Simulation summary

- TiVSnS6 in R3: DFT (LDA) (remark: doubtful: it includes the strain energy of another functional's geometry) formation enthalpy -0.9 eV/atom
- Rh-Zn compound RhZn, (110)-oriented film, ~10 Å thick: DFT (r2SCAN) work function φ 4.9 eV
- Na2ThF6 in P-31m, (11-20) surface, 11.3 Å film: r2SCAN-L electron affinity 1.6 eV
- VSCl in C2/m, two-dimensional crystal, 2L: r2SCAN+D3(BJ) cleaving energy -0.9 J m⁻²
- Mg-La-Pd-Ga compound MgLaPd2Ga in I-4m2: DFT (r2SCAN) cell parameter a 4.155 Å, c-axis lattice parameter 11.85 Å
- La-Y-Ru-Pd compound LaYRuPd in F-43m: DFT (r2SCAN) DOS within ~0.2 eV of E_F 0.559 states/eV per atom, Fermi-surface average of v_F 3.910 10⁵ m/s
- scandium zirconium tin carbide ScZrSnC in P-3m1: DFT (r2SCAN) DOS within ~0.4 eV of E_F 0.371 states/eV per atom
- α-Ti2O3 (11-20) surface, 5.0 Å thick: r2SCAN+D3(BJ) γ_surf 1.7 J m⁻²
- Al3B2As5 in R3m, neutral B vacancy (site 2 of 2), 70-atom cell: TASK calculated gap between the highest occupied and lowest unoccupied levels 0.000 eV
- Ni6InSn in P-6m2: vdW-DF2 DOS within ~0.4 eV of E_F 1.068 states/eV per atom
- zirconium iodide ZrI2, bromine atom occupying an iodine lattice site (Br_I) (site 1 of 2) in a sheet, 1 out of 24: WC (remark: doubtful) IP 3.9 eV
- InAl5N4P2 in Cm, neutral interstitial oxygen (O_i), simulation box of 36 atoms: HSE12 DOS within ~0.4 eV of E_F 0.060 states/eV per atom
- rock-salt ScN in Fm-3m, Re substituting for Sc, 1 in 16: PET-OMat-S+D3(BJ) (machine-learned potential) substitutional energy 4.3 eV
- potassium silver gold telluride K2AgAuTe2 in P-6m2: DFT (r2SCAN) average volume per atom 32 Å³ per atom
- hafnium cobalt silicide HfCoSi in I4/mmm, (100) facet, 9.2 Å thick: DFT (LDA) (remark: doubtful: it includes the strain energy of another functional's geometry) γ_surf 2.8 J m⁻²
- Mg-Hf-Ga compound Mg2HfGa5 in C2/m: hybrid DFT (HSE06) (remark: doubtful) DOS within ~0.4 eV of E_F 0.308 states/eV per atom
- GaSBr in Pmn2_1, two-dimensional crystal, 2L: DFT (LDA) IP 6.3 eV
- B3 LiCl (110) surface, 11.5 Å thick: DFT (LDA) IP 7.7 eV
- InSbSe in Cm: rev-vdW-DF2 calculated maximum gap around the Fermi energy 0.800 eV, calculated gap between the highest occupied and lowest unoccupied levels 0.800 eV
- Sr4Ag in I4/m, (001) surface, 8.1 Å film: hybrid DFT (HSE06) (remark: doubtful: it includes the strain energy of another functional's geometry) γ_surf 0.4 J m⁻²
- GdCuOSe (100) surface in P4/nmm, 7.8 Å thick: DFT-PBEsol IP 3.7 eV
- niobium platinum silicide NbPtSi in Pnma, (110) facet, 9.8 Å thick: DFT (r2SCAN) DOS within ~0.2 eV of E_F 0.650 states/eV per atom
- rhodium cobalt selenide Rh2CoSe6, (100)-oriented film, approximately 9 Å thick, indexed in the unit cell of the ordered structure: HSEsol+SOC (remark: doubtful: the average over energy may be far from the value at the Fermi level itself, and can even change the other way) DOS within ~0.2 eV of E_F 0.559 states/eV per atom
- Pb2Sn2TeS3 in P4/mmm: HSE12s calculated electronic band gap 0.0 eV